First-principles data

Q: What does SevenNet-l3i5 (machine-learned potential) give for ScPt6Cd in #123 (remark: without LO-TO splitting)?
A: The highest-frequency Γ mode without LO–TO splitting is 238 cm⁻¹.

Q: What does PET-OMat-S (machine-learned potential) give for MnPd7 in #166?
A: The heat of formation is -0.1 eV/atom.